With DFT (r2SCAN), we obtain for the (1 1 0) facet of ceria (CeO2) (top layer CeO2, then CeO2) an E_SS − E_V (filled surface states) of 0.35 eV and an isotropic surface stress f (tensile positive) of 1.4 N/m. Calculations on monoclinic Mg2BaSi2O7(1 1 -2) surface in #15 (top layer Ba (out of BaO), then Ba, O (out of BaO) and 4 O) with DFT (r2SCAN) yield an E_SS − E_V (filled surface states) of 0.90 eV, an unoccupied surface-state position below the conduction band edge of 0.44 eV and an isotropic surface stress f (tensile positive) of -0.4 N/m. With DFT (r2SCAN), we obtain for the (10-14) facet of rhombohedral MnCN2 (manganese carbodiimide) in #166 (top layer N, then MnC) an E_SS − E_V (filled surface states) of 0.10 eV and an isotropic surface stress f (tensile positive) of -0.6 N/m. Calculations on rock-salt barium telluride(1 1 0) surface (top layer BaTe, then BaTe) with r2SCAN+rVV10 yield an E_SS − E_V (filled surface states) of 0.49 eV and an isotropic surface stress f (tensile positive) of 0.4 N/m. With r2SCAN+U, we obtain for monoclinic VMn2SbO6(1 0 -1) surface in #14 (top layer a half-occupied layer of O, then a half-occupied layer of O and O) an E_SS − E_V (filled surface states) of 0.22 eV, an unoccupied surface-state position below the conduction band edge of 0.11 eV and an isotropic surface stress f (tensile positive) of -0.5 N/m. With DFT (r2SCAN), we obtain for the (121) surface of SrSnO3 in Imma (ending in 2 O over O) an E_SS − E_V (filled surface states) of 0.42 eV, an unoccupied surface-state position below the conduction band edge of 0.25 eV and an isotropic surface stress f (tensile positive) of 0.7 N/m. Calculations on triclinic Ga4Sr3O9(1 0 0) surface in #2 (top layer O, then Sr) with DFT (r2SCAN) yield an E_SS − E_V (filled surface states) of 0.24 eV and an isotropic surface stress f (tensile positive) of 0.3 N/m. With r2SCAN+U, we obtain for the (101) surface of PbCrO(BO3) in Pnma (ending in B over Pb) an E_SS − E_V (filled surface states) of 0.66 eV and an isotropic surface stress f (tensile positive) of 0.4 N/m.